First-principles data

Within DFT-r2SCAN, Al2Pd7Ba3 (space group R-3m, No. 166) is found to have a Ba 5d contribution to N(EF) in states per eV per Ba atom of 0.36, a Pd 4d contribution to N(EF) in states per eV per Pd atom of 0.16 and an Al 3p contribution to N(EF) in states per eV per Al atom of 0.48.

Ta3NpTl2O12 (space group R-3m, No. 166) was studied in r2SCAN shifted to the HSE06 gap + spin-orbit coupling, where its ordinary index no at 589 nm (E ⊥ c) equals 2.24 and its refractive index along the c axis at 589 nm equals 2.28.

C12H12BiI3N2 (space group P-1, No. 2) was studied in r2SCAN+rVV10, where its convex hull distance ΔE_hull equals 170 meV/atom, its atomisation energy per atom equals 4.66 eV/atom, its D_calc equals 2.98 g/cc and its formation energy per atom including spin-orbit coupling equals -0.084 eV/atom.

Within DFT-r2SCAN, BaZnIn (space group P63/mmc) is found to have an elastic modulus c11 of 71.3 GPa, an elastic modulus c12 of 21.0 GPa, an elastic modulus c13 of 22.6 GPa, an elastic modulus c33 of 32.4 GPa and an elastic modulus c44 of 21.2 GPa.

Within r2SCAN+U, MnF2 (space group Pbcn) is found to have an electron effective mass of 0.52 mₑ.

Rb6U2Mo4O21 (space group P-1) was studied in DFT-r2SCAN, where its average Bader volume per Rb atom equals 26.3 Å3, its average Bader volume per U atom equals 14.3 Å3, its average Bader volume per Mo atom equals 11.1 Å3 and its average Bader volume per O atom equals 17.4 Å3.

AlMgSr6 (space group I4/mmm, No. 139) was studied in DFT-r2SCAN, where its average Bader volume per Sr atom equals 39.8 Å3, its average Bader volume per Mg atom equals 55.8 Å3 and its average Bader volume per Al atom equals 62.2 Å3.

Tl2TaRb5As4 (space group Pnma, No. 62) was studied in r2SCAN+rVV10 shifted to the HSE06 gap, where its calculated absorption edge offset above Eg equals 0.05 eV, its E_onset (direct absorption, α = 10/μm) equals 2.20 eV, its optical absorption coefficient for vertical transitions at a wavelength of 589 nm equals 0.00 per μm and its limiting efficiency of a 0.5-micrometre-thick solar cell based on the direct absorption spectrum equals 19.4 %.

Within r2SCAN+rVV10, AcKSiS4 (space group P21/m, No. 11) is found to have an electron m* (∥ b) of 0.74 mₑ, a me* at 9° from [10−1] of 1.2 mₑ and a me* at 7° from [101] of 2.7 mₑ.

Within DFT-r2SCAN, CoMgGe2 (space group Cmcm, No. 63) is found to have a free-carrier plasma energy without interband screening of 4.01 eV, a lowest unscreened intraband plasma energy over electric-field directions of 3.49 eV, a lowest bulk plasmon energy of 17.74 eV, an opaque-surface solar absorptance α_sol of 46 %, a T_vis of a 10 nm film of 20 % and a spectral width of the hyperbolic regime of 0.02 eV.

Within r2SCAN+rVV10, Ce2OSBr2 (space group Pmc21, No. 26) is found to have a magnetic moment per atom of 0.00 Bohr magnetons per atom.

ErPS4 (space group I41/acd, No. 142) was studied in DFT-r2SCAN, where its n(Er 5d) per atom summed over filled states equals 1.7, its n(P 3p) per atom summed over filled states equals 2.8, its n(S 3p) per atom summed over filled states equals 4.6 and its occupied S 3p band centre relative to the VBM equals -2.37 eV.